DFT results

formula, symmetry, case, theory, remark, result
β-N4Si3, "P63/m, no. 176", "Ge_N defect, on the N site with 3 Si neighbours at a mean 1.74 Å, net spin 1 μB at charge -2 and 0 μB at charge -3", HSE06, "it has rearranged away from the named sites; one charge is never the lowest (negative U); from an extrapolated curve; such barriers missed their lab check, and real ones can be far lower", "classical h⁺ capture barrier (CCD curve crossing, q_initial = -3) 2.25 eV"
gaseous HfCl2(OiPr)2, -, -, PBE0-D3(BJ), -, "coordination bond length Hf-Cl, central atom to ligand 2.352 Å; coordination bond length Hf-O, central atom to ligand 1.879 Å; intrinsic atomic orbital (IAO) charge of the central Hf atom 1.40 e; QTAIM charge on the central Hf 2.56 e"
F adsorbed on free-standing single-layer GaSe, -, -, rev-vdW-DF2, the same atoms are lower as another defect; such values missed their lab check, (0/+) defect level above the top of the valence band 0.46 eV; donor ionization energy (0/+) 1.41 eV; (+1/0) charge transition level relative to the vacuum level -5.56 eV
mono-H-terminated Si(100)-(2×1) (one H bonded to each dimer atom), -, "etch step (*Si)2(*SiH)SiF + HF(g) + HF(g) → (*Si)2SiF2 + *SiH2 + HF(g) (HF breaking the Si-Si dimer bond, with a second HF as the proton's relay), 1.18 nm² cell", rev-vdW-DF2//r²SCAN+rVV10, r2SCAN+rVV10 missed its lab check on barriers; other bonds change too, energy barrier of the back reaction from the adsorbed products 0.55 eV
monoclinic HfO2, "P21/c, no. 14", "C_i defect, charge +2, atom: C with 2 O at 1.32 to 1.34 Å and 2 Hf at 2.35 to 2.62 Å, part of the defect", r²SCAN ΔSCF, such values missed their lab check, C 1s initial-state CLS vs. C_i (q = +4) -3.06 eV
AlAs (aluminum arsenide), -, "arsenic vacancies, charge +1, no free-carrier scattering", HSE06 (partly with r²SCAN force constants) + T-matrix and Boltzmann transport, "the same calculation in r2SCAN missed its lab check on dopants that give free carriers; the defect's scattering is probably a little low; a lower structure may have been missed; this charge state may not be the stable one; rough, as an atom is too loosely held to be harmonic", "κph (T = 300 K, n_def = 1 × 10¹⁷ cm⁻³) 98.5 W m⁻¹ K⁻¹; lattice component of the thermal conductivity at 300 K with 1 × 10¹⁸ defects per cm³ 90.4 W m⁻¹ K⁻¹; 300 K lattice thermal conductivity at a defect density of 1E19 cm-3 60.6 W m⁻¹ K⁻¹; phonon thermal conductivity at 300 K and a defect density of 1 × 10²⁰ cm⁻³ 20.1 W m⁻¹ K⁻¹; lattice thermal conductivity at 300 K for a defect concentration of 1 × 10²¹ cm⁻³ 4.55 W m⁻¹ K⁻¹"
wurtzite AlN with C replacing N at the 180° domain wall on (21-30), -, "an IDB* with a kink every 2½ cells, whose step moves those kinks, charge -1, one defect per 123 Å² of wall", HSE06 on r²SCAN+rVV10 geometries, "not checked against measurements; uncorrected for its images' field, which can attract the wall", "ΔE‡ of the domain-wall step through the defect, easier direction 1.083 eV; activation energy for the domain wall to step through the defect (harder direction) 1.084 eV; overall migration barrier of the domain wall past the defect in the easier direction 1.517 eV; Ea for domain-wall motion past the defect (overall, hard direction) 1.529 eV"
dissociative electron attachment to gas-phase AsBr yielding Br⁻ and As, -, -, CCSD(T)//ωB97X-D3(BJ), not checked against measurements, 0 K thermochemical threshold energy -0.81 eV
gas-phase reaction CuCp(PF3) → CuCp + PF3, -, -, a collision-limit estimate on ωB97M-V//PBE0-D3(BJ), "not checked against measurements; unsure, as CCSD(T) disagrees", common logarithm of an upper bound on the high-pressure-limit rate constant in s⁻¹ at 200 °C 0.4; common logarithm of an upper bound on the high-pressure-limit rate constant in s⁻¹ at 300 °C 3.7; common logarithm of an upper bound on the high-pressure-limit rate constant in s⁻¹ at 400 °C 6.0
amorphous In-Ga-Zn-O (In:Ga:Zn = 1:1:2), -, "In atom (bonded to 6 O; 3.92 Å from the defect) at an O vacancy holding one H (charge -1; as H on metal; the missing O was bonded to 3 In and 1 Zn; nearest metals Zn at 1.9 Å, In at 2.2 Å, In at 2.6 Å, In at 3.1 Å and Zn at 3.7 Å)", r2SCAN, "not checked against measurements; a learned potential made the glass; metals trap two of the electrons, and in HSE06 such forms are almost never as stable as charge +1; includes a lasting rearrangement of the glass; without the cell's charged background, about 0.2 eV higher per unit of positive charge; with the core hole its sign may differ", "In 1s binding energy shift in the initial-state approximation, relative to the In mean in the pristine film -0.14 eV; initial-state ΔBE(In 1s) vs. the same atom without the defect 0.14 eV"
Ir, -, Ru_Ir defect, PBEsol, this method missed its lab check, relaxation volume -0.8 Å3; rate of change of formation energy with (111) in-plane biaxial tensile strain 27 meV/%; formation energy change per unit tensile strain under [100] uniaxial stress 8 meV/%
dissociative electron capture by Se(SiH3) to form Se + SiH3⁻ in the gas phase, -, -, B2GP-PLYP-D3(BJ)//ωB97X-D3(BJ), not checked against measurements, 0 K thermochemical threshold energy 1.88 eV